[r2SCAN] bcc Mo(110) / 4 atomic planes of bcc Ta(110) / CsCl-type NiAl(110) junction, films in order from the bottom, supercell of 6/6/4 surface cells, strained ≤ 2.4% to match, close-packed rows of each film at 0° then 16° to those of the film below (remark: an idealized interface; a layer is distorted or partly rebuilt): net Bader charge per area of the lower Mo = -2.2 e/nm², net Bader charge per area of the Ta = 4.2 e/nm², net Bader charge per area of the upper NiAl = -2.0 e/nm²